Calculated properties

PBEsol run on SiO₂(101) (α-cristobalite, 4.9 single silanols/nm²), band of the antisymmetric C-H stretch of CH3 bonded to Si (4 modes per cell) at the reacting site after the step O-H* + SiMe3(NEt2) → O-SiMe2(NEt2)* + CH4, cell area 1.6 nm² (remark: not checked against measurements; the product may have lower forms; rough, from few k-points) finished: in-plane IR intensity per cell (x + y) = 8.5 km/mol
LDA on r2SCAN+rVV10 geometries run on isolated slab of 6 cation layers cut parallel to the (-201) plane of β-Ga₂O₃ (space group C2/m), each face carrying 2 additional O as peroxide per 45 Å² cell, 2 × 1 lateral supercell, indexing cell 12.2 × 3.0 × 5.8 Å (remark: not checked against measurements) finished: specific surface energy (mean of both faces, relative to the crystal and free O2 at 0 K) = 2.0 J m-2, E_rel (ref. bulk β C2/m + free O₂, T = 0 K) = 474.4 meV per cation, adsorption energy per O atom as peroxide, relative to the bare film and O₂ (negative if favorable) = 1.342 eV, absolute difference in E_vac between the top and bottom surfaces = 0.00 eV
HSE06-D3//r2SCAN+rVV10 run on SiH2(NHtBu)2 adsorbed on a free monolayer of WS2, coverage 0.72 per nm², intact (remark: not checked against measurements) finished: energy of adsorption, negative when adsorption is favorable = -0.97 eV
r2SCAN+rVV10//rev-vdW-DF2 run on CHCCH(CH)O(a) → CHCHO(a) + CHC(a) on the rhodium (100) surface (remark: not checked against measurements) finished: reaction energy with each species adsorbed separately = -1.03 eV
harmonic transition-state theory on r2SCAN+rVV10//rev-vdW-DF2 run on reaction Mo(N(CH3)2)3(NH2)* + H* → Mo(N(CH3)2)2(NH2)* + HN(CH3)2* on Mo/N-terminated β-Mo2N(001) (remark: the same calculation in rev-vdW-DF2 missed its lab check on barriers; may include the slab's own magnetism; the saddle is only one stage's, and another may be higher; DFT didn't follow the whole path) finished: log10 of the forward rate constant in s⁻¹ at 200 °C, per site at unit coverages = -4.8, log10 of the forward rate constant in s⁻¹ at 300 °C, per site at unit coverages = -1.7, log10 of the forward rate constant in s⁻¹ at 400 °C, per site at unit coverages = 0.5, common logarithm of the rate constant of the back reaction in s⁻¹ per site, at 300 °C and unit coverages = -1.9
RPBE//rev-vdW-DF2 run on the reaction Si3H8* → SiH3SiHSiH3* + H* on Si-terminated TaSi2(10-12) precovered with 3.9 N(CH3)2 per nm², 1.53 nm² cell (remark: the saddle has no imaginary mode on a rigid slab; the layer rearranges into a higher form than its reference, and a lower one may exist; the saddle is mainly another motion than the bond's breaking; it binds differently on the clean surface) finished: E_TS(covered) − E_TS(clean), both relative to the gas phase = 2.03 eV
ωB97M-V//ωB97X-D3(BJ) run on the gas-phase oxidative addition Rh(hfac)(CO)2 + N2H4 → Rh(hfac)(NH2)2(CO)2, hfac: hexafluoroacetylacetonate (remark: this method missed its lab check on transition metals' reaction enthalpies; a species has a lower, rearranged form) finished: enthalpy change from reactants to products at 298 K = 23.8 kJ mol⁻¹, reaction Gibbs energy Δ_rG at 100 °C and 1 bar = 81.2 kJ mol⁻¹, reaction Gibbs energy Δ_rG at 200 °C and 1 bar = 96.5 kJ mol⁻¹, reaction Gibbs energy Δ_rG at 300 °C and 1 bar = 111.3 kJ mol⁻¹, reaction Gibbs energy Δ_rG at 400 °C and 1 bar = 125.8 kJ mol⁻¹
r2SCAN+rVV10 run on wurtzite GaN with Mg on 37.5% of the cation sites and Mo on 12.5% of the cation sites, stress-free, one quasi-random Ga24Mg18Mo6N48 cell finished: average Bader charge of Ga = 1.64 e, average Bader charge of Mg = 1.69 e, average Bader charge of Mo = 2.22 e, average Bader charge of N = -1.73 e
one-shot HSE06 on r2SCAN+rVV10 orbitals and geometries run on a free-standing (101) film of 8 cation layers cut from polar orthorhombic (Pca21) Hf0.5Zr0.5O2, polar axis c, Hf and Zr in alternate planes, with 3 HF taken up on each face per 37 Å² cell (remark: not checked against measurements; includes the effect of the field from its faces' net charge; it may have no barrier to the lower form; only metastable) finished: surface excess energy per unit area relative to the parent crystal and gaseous HF at 0 K, averaged over both sides = -0.656 J m-2, excess energy over the bulk monoclinic (P21/c) polymorph and free HF molecules at 0 K = -122.2 meV per cation
HSE06 on r2SCAN geometries run on amorphous oxide with a metal composition of In:Ga:Zn = 1:2:1, Ga atom (bonded to 4 O; 3.97 Å from the defect) at an O vacancy holding one H (charge +1; as H on metal; the missing O was bonded to 1 In and 2 Ga; nearest metals Ga at 1.9 Å, In at 2.1 Å, Ga at 2.4 Å, Zn at 2.8 Å and In at 3.6 Å) (remark: such values missed their lab check; a learned potential made the glass) finished: ⁷¹Ga quadrupole coupling C_Q (eQV_zz/h) = -17.9 MHz
harmonic transition-state theory on RPBE//rev-vdW-DF2 run on reaction Ru(cymene)(chd)* → Ru(cyclo[C(CH(CH2)(CH3))CHCHC(CH3)CHCH])(chd)* + H* on Ru(10-15) precovered with 0.6 cymene per nm², 1.69 nm² cell, chd: 1,3-cyclohexadiene, cymene: p-cymene (remark: an adsorbate's ring lies on the surface, and has nearly left its metal; it may split as it lands; the search may have missed a lower arrangement of the layer; may be too fast, as any rise to the separated fragments isn't counted) finished: log10(k_f/s⁻¹) at 200 °C = 5.4, log10(k_f/s⁻¹) at 300 °C = 6.7, log10(k_f/s⁻¹) at 400 °C = 7.6
r2SCAN run on zinc-blende CdTe [F-43m], P on Te's site next to interstitial H, in its lowest form at each charge (remark: not checked against measurements) finished: lowest principal elastic dipole moment at charge 0 (positive sign: defect expands the lattice) = -1.4 eV, intermediate eigenvalue of the elastic dipole tensor in charge state 0 (positive for lattice expansion) = -1.4 eV, largest principal value of the elastic dipole tensor in charge state 0 (positive for lattice expansion) = -0.5 eV
optB88-vdW//rev-vdW-DF2 run on dissociation of adsorbed C₂H₂ into CHC* and H* on the Ru/Si-terminated (110) surface of CsCl-type RuSi at an extra Si precoverage of 14.4 nm⁻², surface cell area 0.97 nm² (remark: not checked against measurements; the surface itself rearranges; an adsorbed state may be short-lived) finished: reaction energy with each species adsorbed separately = 0.72 eV
RPBE run on isolated zinc adatom at an A step on Zn(0001) (remark: the same calculation in r2SCAN+rVV10 missed its lab check on metal adatoms) finished: adsorption energy at the step foot, relative to the free atom (negative = bound) = -0.58 eV
LC-ωPBE-D3(BJ)/SMD//B3LYP-D4 run on cleavage of SiH(NH₂)₂-SiH₃ at its Si-Si bond by HF in water, as a cluster model for silicon-rich nitride, associative attack at 1 molar etchant, with 3 more water molecules included explicitly (remark: this method missed its lab check; probably overstates the barrier, as another protonated group would leave first) finished: largest free energy barrier at 25 °C measured from the reactants or any preceding minimum = 61.3 kJ mol⁻¹, log₁₀(k_TST/s⁻¹) per bond (25 °C, [etchant] = 1 M) = 2.1
RPBE on r2SCAN geometries run on cubic W [Pm-3n, cubic], point defect Ag_{W}, most stable of the symmetry-inequivalent sites (remark: not checked against measurements) finished: solution energy of Ag relative to bulk Ag = 2.22 eV
RPBE run on Cu hopping along the Ir/TiN coincidence interface (Ir(111) ∥ TiN(111), Ti-terminated), 16:13 surface unit cells, twist angle 13.9°, in-plane strain in TiN of 0.8% and 0.8% (remark: the same calculation in r2SCAN missed its lab check; an idealized interface; metastable, as the host can rebuild around the defect) finished: activation energy Q for diffusion parallel to [-101], incl. any defect formation = 3.52 eV, activation energy Q for diffusion parallel to [1-21], incl. any defect formation = 3.52 eV, minimum activation energy over directions, referenced to bulk diffusion = -0.29 eV, effective boundary activation energy with segregation, Q_gb + E_seg, minus the bulk activation energy (lowest-Q direction) = -0.53 eV
LAK on r2SCAN geometries run on In-Ga-O in the amorphous phase (In:Ga at. ratio 3:1), In atom (bonded to 6 O; 3.52 Å from the defect) at an O vacancy holding one H (charge +1; as H on metal; the missing O was bonded to 4 In; nearest metals In at 2.2 Å, In at 2.4 Å, In at 2.6 Å, In at 2.7 Å and Ga at 2.9 Å) (remark: such values missed their lab check, which had only other elements; a learned potential made the glass) finished: QCC C_Q for In-115 = 169 MHz
r2SCAN run on rutile TiO₂, point defect Cu_{Ti}, net spin moment: 1 μB for charge -2, 0 μB for charge -3 (remark: depends on the cell's size; such barriers missed their lab check, and real ones can be far lower) finished: classical barrier for electron capture at charge state -2 (configuration-coordinate diagram) = 0.01 eV, Marcus electron-capture barrier, q = -2 = 0.01 eV
r2SCAN run on amorphous oxide with a metal composition of In:Ga:Zn = 2:3:1, O atom (bonded to 3 In and 1 Ga; 3.03 Å from the defect) at interstitial H (charge +1; as a hydroxyl; nearest metals Ga at 2.5 Å, In at 2.6 Å, In at 2.8 Å, In at 2.8 Å and In at 3.1 Å) (remark: such values missed their lab check; a learned potential made the glass) finished: ¹⁷O quadrupolar coupling constant C_Q = -2.64 MHz, electric-field-gradient (EFG) asymmetry η = 0.25
HISS run on GaN, Mg_{Ga}-Li_{Ga} complex, net spin moment: 1 μB for charge -2, 0 μB for charge -3 (remark: the pair isn't bound at some charges; this method missed its lab check) finished: (-2/-3) charge transition level above the VBM = 2.44 eV, (-2/-3) charge transition level below the CBM = 1.62 eV
DD-PBE0 on HSE06 geometries run on A-La₂O₃, Oᵢ-Ge_{La} complex, charge 0, spin 1/2, about C1 symmetry, nucleus: La with 8 O at 2.39 to 2.82 Å, 2.82 Å from the atom with the most spin, mean of 2 alike (remark: this charge is never the stable one; the isotropic part lacks core polarization) finished: ¹³⁹La isotropic hyperfine coupling constant = -18.5 MHz, axial component T of the ¹³⁹La A-tensor (A∥ = a_iso + 2T) = -1.44 MHz
r2SCAN ΔSCF on r2SCAN+rVV10 geometries run on pristine wurtzite ZnO(10-10), C atom (in C2H6N; bonded to 3 H and N; one of 2 alike) of the adsorbed product of the step Zr(NMe2)4 → Zr(NMe2)3* + NMe2*, surface concentration Γ = 0.75 nm⁻² (remark: its lab check passed, but had no case like this; the product may have lower forms) finished: binding energy E_b of the carbon 1s level with respect to the vacuum level of the surface without adsorbates (calibrated to one measured line) = 290.21 eV
r2SCAN ΔSCF run on amorphous oxide with a metal composition of In:Ga:Zn = 2:1:3, metal with a share of the trapped electrons at an O vacancy (charge 0) (remark: not checked against measurements; a learned potential made the glass; some sites may ionize in a larger cell) finished: Ga 2p ⟨ΔE_b⟩ over 7 Ga sites (zero at the mean Ga binding energy of the film without defects) = -0.60 eV, lower end of the range of Ga 2p binding-energy shifts ΔE_b at 7 Ga sites (zero at the Ga mean of the film without defects) = -1.28 eV, maximum ΔE_B(Ga 2p) over 7 Ga-occupied sites, referenced to the mean for Ga in the defect-free film = -0.37 eV, 1σ scatter in ΔE_B(Ga 2p) over 7 sites where the atom is Ga = 0.31 eV
B3LYP-D4/C-PCM with no outer waters run on aqueous [WOF(OH)4]²⁻, octahedral, doublet finished: oxygen–hydrogen bond length for the most positive hydrogen = 0.969 Å, zero point energy E_ZP = 145.7 kJ mol⁻¹, number of atoms coordinated to W = 6
r2SCAN run on amorphous oxide with a metal composition of In:Ga:Zn = 4:1:1, O atom (bonded to 1 In, 1 Ga and 1 Zn; 3.75 Å from the defect) at an O vacancy (charge 0; the missing O was bonded to 2 In, 1 Ga and 1 Zn; nearest metals Zn at 1.7 Å, Ga at 1.7 Å, In at 2.4 Å, In at 2.4 Å and Ga at 3.3 Å) (remark: such values missed their lab check; a learned potential made the glass) finished: ¹⁷O quadrupolar coupling constant C_Q = 5.02 MHz, electric-field-gradient (EFG) asymmetry η = 0.43
r2SCAN run on cubic Cu [Fm-3m, cubic], point defect Ca_{Cu} (remark: not checked against measurements) finished: solution energy of Ca relative to bulk Ca = 1.40 eV
DD-PBE0 on HSE06 geometries run on ZrSiO4 [I41/amd], Al on Si's site, charge 0, spin 1/2, about Cs symmetry, nucleus: Zr with 8 O at 2.07 to 2.30 Å, 2.22 Å from the atom with the most spin (remark: a lower, rearranged state exists; the sign means little, as η is near 1) finished: quadrupole interaction constant eQV_zz/h for zirconium-91 = -14.7 MHz
r2SCAN run on hexagonal Zr [P6₃/mmc, hexagonal], B trapped at a vacancy, equilibrated vacancies, P_B₂H₆ = P_H₂ = 1 bar, provided no compound phase forms (remark: not checked against measurements; a site further from the vacancy may bind it more) finished: log₁₀ solubility of B (B/host atomic ratio) at 100 °C = -15.8, log₁₀ solubility of B (B/host atomic ratio) at 400 °C = -6.1
LAK on r2SCAN geometries run on Nb-substituted beta-Ga₂O₃ (C2/m, Ga-site fraction 1.67%, dopant concentration 6.3×10²⁰ cm⁻³), neutral dopant in a periodic supercell, site coordinated by 6 O, undoped r2SCAN lattice parameters, C_s site symmetry, without SOC (remark: not checked against measurements; dopant states pin the Fermi level, so the carrier count is an estimate) finished: Fermi energy E_F above the conduction-band minimum (CBM) = 0.671 eV
r2SCAN+rVV10 run on (001)-oriented silicon strained −3.0% in plane, with its 2×1 surface capped by hydrogen, neutral In atom on Si's site, 2.22 nm² supercell (remark: its k-points omit Γ, so the gap may be too wide) finished: highest occupied level of the slab (with In in the top atomic layer, without that site's H, relative to vacuum) = -4.73 eV, lowest unoccupied level of the slab (with In in the top atomic layer, without that site's H, relative to vacuum) = -3.69 eV
r2SCAN run on HfSiO4 [I41/amd], B on Si's site next to La on Hf's site, charge 0, Cs symmetry, local vibrational mode: the 3rd highest of 3, in a phonon gap (remark: its lab check passed, but had no case like this) finished: harm. freq. = 775 cm⁻¹, harmonic LVM frequency for ¹⁰B instead of ¹¹B at the defect B site = 782 cm⁻¹